Simulation summary

zinc-blende indium(III) nitride by r2SCAN meta-GGA => G<sub>VRH</sub> 55.20 GPa, Hill-averaged Young's modulus 146.3 GPa, elastic tensor component C<sub>11</sub> 178.4 GPa, elastic tensor component C<sub>12</sub> 120.2 GPa, elastic tensor component C<sub>44</sub> 84.55 GPa, highest Γ-point phonon frequency of the simulation cell 573.8 cm⁻¹